BiAsSe (Pnma, no. 62) was studied in DFT (r2SCAN), where its a-axis lattice constant equals 8.206 angstrom, its cell length b equals 3.892 angstrom and its c-axis length equals 10.34 angstrom.
Se(I) in SrH₄O₂I₂ (C2/m, no. 12) (1 in 6) was studied in hybrid DFT (HSE06), where its a-axis lattice constant equals 10.98 angstrom, its cell length b equals 9.616 angstrom, its c-axis length equals 4.837 angstrom, its ⟨dNN⟩ (dopant site, 2-fold coordination) equals 2.626 angstrom and its relative variation of the volume per atom equals -1.560 %.
A (010) film of Ce2Ru2Al (about 10 Å thick) was studied in DFT-PBEsol, where its a-axis lattice constant equals 5.829 angstrom, its cell length b equals 6.780 angstrom, its avg. NN distance rNN equals 2.545 angstrom and its thickness t measured between outermost atomic centres equals 8.332 angstrom.
Mn(Pt) in damiaoite (PtIn₂) (1 in 8) was studied in DFT (r2SCAN), where its a-axis lattice constant equals 6.420 angstrom, its ⟨dNN⟩ (dopant site, 8-fold coordination) equals 2.798 angstrom and its relative variation of the volume per atom equals 0.734 %.
Within DFT (r2SCAN), La(Ca) in Na₂Li₂CaBi₂ intermetallic (R3̄m, no. 166) (14.3% La) is found to have an a-axis lattice constant of 4.925 angstrom, a c-axis length of 26.72 angstrom, a ⟨dNN⟩ (dopant site, 14-fold coordination) of 3.520 angstrom and a relative variation of the volume per atom of 0.694 %.
Sn(Ti) (site 3 of 4) in HfTi₄C₂N₃ (R3m, no. 160) (1 in 16) was studied in DFT (r2SCAN), where its a-axis lattice constant equals 3.084 angstrom, its c-axis length equals 37.72 angstrom, its ⟨dNN⟩ (dopant site, 6-fold coordination) equals 2.212 angstrom and its relative variation of the volume per atom equals 1.508 %.
Sc(Ba) in tetragonal perovskite BaTiO₃ (1 in 8) was studied in DFT (r2SCAN), where its a-axis lattice constant equals 3.965 angstrom, its c-axis length equals 4.123 angstrom, its ⟨dNN⟩ (dopant site, 12-fold coordination) equals 2.720 angstrom and its relative variation of the volume per atom equals -0.122 %.
Within DFT-PBEsol, Se(O) in gadolinium vanadium oxide (GdVO₄) (I4₁/amd, no. 141) (1 in 24) is found to have an a-axis lattice constant of 7.264 angstrom, a c-axis length of 6.331 angstrom, an average distance from the dopant atom to the nearest neighboring atom of 2.185 angstrom and a relative variation of the volume per atom of 2.748 %.